First-principles data

According to rev-vdW-DF2, the reaction SiClF2* → SiF2* + Cl* on Si-terminated hexagonal MoSi2(10-11) (remark: the saddle has no imaginary mode on a rigid slab) has a Si-Cl distance in the transition state (breaking bond) of 2.52 Å, a net Bader charge on the adsorbate in the transition state of -0.61 e and a zero-point correction to the forward barrier of -0.02 eV.
At the rev-vdW-DF2 level, the surface reaction SiClN(C(CH3)(NCH3))(CH3)(ads) → SiN(C(CH3)(NCH3))(CH3)(ads) + Cl(ads) on CoSi2(111) with Si termination shows a Si-Cl distance in the transition state (breaking bond) of 2.86 Å, a magnitude of the transition state's imaginary frequency (rigid slab) of 78 cm-1, a net Bader charge on the adsorbate in the transition state of -0.52 e and a zero-point correction to the forward barrier of -0.02 eV.
According to rev-vdW-DF2, loss of one Cl atom from adsorbed SiCl2N(CH3)2 to the surface, forming SiClN(CH3)2* and Cl*, on Si-terminated WSi2(112) in the tetragonal phase has a Si-Cl distance in the transition state (breaking bond) of 2.40 Å, a magnitude of the transition state's imaginary frequency (rigid slab) of 56 cm-1, a net Bader charge on the adsorbate in the transition state of -0.59 e and a zero-point correction to the forward barrier of -0.03 eV.
At the rev-vdW-DF2 level, SiCl* dissociation to Cl* and Si* on Si-terminated IrSi(011) (indexed with b < a < c) (remark: the saddle is mainly another motion than the bond's breaking) shows a Si-Cl distance in the transition state (breaking bond) of 2.14 Å, a magnitude of the transition state's imaginary frequency (rigid slab) of 19 cm-1, a net Bader charge on the adsorbate in the transition state of 0.62 e and a zero-point correction to the forward barrier of -0.01 eV.
According to rev-vdW-DF2, the decomposition of adsorbed SiCl to Cl and Si adatoms over cobalt/silicon-terminated CoSi(100) has a Si-Cl distance in the transition state (breaking bond) of 3.07 Å, a magnitude of the transition state's imaginary frequency (rigid slab) of 44 cm-1, a net Bader charge on the adsorbate in the transition state of -0.27 e and a zero-point correction to the forward barrier of -0.01 eV.